Computed values

| Crystal | Space group | Method | Mean atomic volume [A^3/atom] |
|---|---|---|---|
| Pt₄SrBaGeSb₃ | I2₁2₁2₁ | DFT-r2SCAN | 23.0 |
| AuAgRb₂H₆ | I4/mmm | DFT-HSE06 | 17.1 |
| SnGe₂ | C2/m | DFT-r2SCAN | 26.7 |
| InCu₂LaO₄ | P-3m1 | r²SCAN+rVV10 | 15.9 |
| Sn₃TaTe₄S₂Se₂ | Pm | rev-vdW-DF2 | 28.2 |
| chalcopyrite BeSiP₂ | - | PBEsol+D3(BJ)-ATM | 16.1 |
| VTiN | P4/nmm | DFT-r2SCAN | 11.0 |
| AsP₂S₆ | P-31m | r²SCAN+rVV10 | 19.0 |
| Sn3Ge2Si7 | Cm | PET-OMat-S (machine-learned potential) | 24.3 |
| Y2VAsO8 | I-4 | PET-MAD-S 1.6 (machine-learned potential) | 11.7 |
| Ir₂Ta₂SrBa | P4mm | DFT-r2SCAN | 27.1 |
| Ni₂Ta₃ | I4/mmm | DFT-PBEsol | 14.8 |